{"formula": "clean W(110) surface versus an a-SiO2 surface with 4.1 OH groups per nm²", "case": "initial uptake of trichloro(cyclopentadienyl)hafnium after the inhibitor acetylacetone (enol) (100 Pa; a layer with a one-molecule gap in each cell wherever it stays), precursor supplied at 10 Pa", "xc": "transition-state theory on optB88-vdW//r2SCAN+rVV10 (no better than guessing on published processes)", "remark": "r2SCAN+rVV10 missed its lab check on sticking probabilities; first steps on ideal surfaces, not a film's selectivity; one patch of a glass that a learned potential made; the slab has a lower form; this approach missed its lab check on selectivity; uptake on SiO2 may be too low; uptake on W(110) may be too high", "log10 of the ratio of the uptake rate on W(110) to that on SiO2 at 150 °C": 0.2, "log10 of the ratio of the uptake rate on W(110) to that on SiO2 at 250 °C": 1.0}